Computed values

1. VW$_2$Al (Ama2, No. 40), (1 1 1) face, half a plane of Al termination above 2 W and, on the other side, half a plane of Al termination above VW: r2SCAN mean surface energy 3.14 J/m², mean tensile surface stress averaged over directions 3.8 N/m
2. U4Tc7Ge6 (Im-3m), (110) surface, ending in half a plane of Tc over 2 Ge and, on the other side, ending in half a plane of Tc over U2TcGe2: r2SCAN mean surface energy 2.01 J/m², mean tensile surface stress averaged over directions 1.0 N/m
3. PtPb3Bi (P42/mnm), (210) surface, ending in half a plane of Pb over Bi, half a plane of Pb, Pt, Pb, Pb, Pb and 2 Pb and, on the other side, ending in Pb over 2 Pb, Bi, half a plane of Pb, Bi, Pt, Pt, half a plane of Pb and Bi: r2SCAN+rVV10 mean surface energy 0.54 J/m², mean tensile surface stress averaged over directions 0.9 N/m
4. Ti2VAl3 (Cmmm), (110) surface, ending in V over Al and, on the other side, ending in Al over Ti, Al and Ti: r2SCAN mean surface energy 2.08 J/m², mean tensile surface stress averaged over directions 0.9 N/m
5. MgCdSn$_2$P$_4$ (I$\bar{4}$, No. 82), (1 1 0) face, MgSnP$_2$ termination above CdSnP$_2$ and, on the other side, CdSnP$_2$ termination above MgSnP$_2$: r2SCAN+rVV10 mean surface energy 0.87 J/m², empty surface states below conduction bottom 0.24 eV, mean tensile surface stress averaged over directions 0.5 N/m
6. BaRh$_2$In$_5$ (Immm, No. 71), (0 1 1) face, Ba termination above In and, on the other side, In termination above Rh: r2SCAN mean surface energy 0.91 J/m², mean tensile surface stress averaged over directions 0.7 N/m
7. tetragonal Ga2IrRhSr(001) surface (#119), outermost layer Ga, subsurface RhIr and, on the other side, outermost layer Sr, subsurface Ga: r2SCAN mean surface energy 1.11 J/m², mean tensile surface stress averaged over directions 0.5 N/m
8. Sr$_3$Ni$_2$O$_6$ (R$\bar{3}$c, No. 167), (10$\bar{1}$1) face, half a plane of Ni termination above O: r2SCAN+U mean surface energy 1.34 J/m², filled surface states above valence top 0.54 eV, empty surface states below conduction bottom 0.61 eV, mean tensile surface stress averaged over directions 0.8 N/m
9. kesterite-type Cu$_2$ZnGeTe$_4$, (0 0 1) face, CuGe termination above 2 Te and, on the other side, 2 Te termination above CuZn: r2SCAN+rVV10 mean surface energy 0.72 J/m², mean tensile surface stress averaged over directions 0.8 N/m
10. MgHfRhIn (P4mm, No. 99), (1 0 0) face, MgHf termination above RhIn and, on the other side, RhIn termination above MgHf: r2SCAN mean surface energy 1.70 J/m², mean tensile surface stress averaged over directions 0.6 N/m
11. MnGe (P213), (111) surface, ending in half a plane of Ge over 3 Mn and, on the other side, ending in half a plane of Ge over Mn: r2SCAN mean surface energy 1.17 J/m², mean tensile surface stress averaged over directions 0.6 N/m
12. Hf8C4N (R-3m), (0001) surface, ending in 4 Hf over 4 C and, on the other side, ending in N over 4 Hf: r2SCAN mean surface energy 2.20 J/m², mean tensile surface stress averaged over directions 1.8 N/m
13. C14 SrMg$_2$ (P6$_3$/mmc, No. 194), (0001) face, Mg termination above Sr and, on the other side, Sr termination above 3 Mg: r2SCAN mean surface energy 0.71 J/m², mean tensile surface stress averaged over directions 0.6 N/m
14. Sc5SiTe4 (I4/m), (100) surface, ending in ScTe over ScSi and, on the other side, ending in Te over Sc: r2SCAN mean surface energy 0.65 J/m², mean tensile surface stress averaged over directions 1.1 N/m
15. Sr$_2$Rh$_3$Ir (R$\bar{3}$m, No. 166), (0001) face, Ir termination above Sr and, on the other side, Sr termination above 3 Rh: r2SCAN mean surface energy 1.37 J/m², mean tensile surface stress averaged over directions 2.1 N/m
16. rhombohedral RuLaBa2O6(01-12) surface (#148), outermost layer O, subsurface 2 Ba and, on the other side, outermost layer 2 O, subsurface LaRu: r2SCAN mean surface energy 0.92 J/m², mean tensile surface stress averaged over directions 1.1 N/m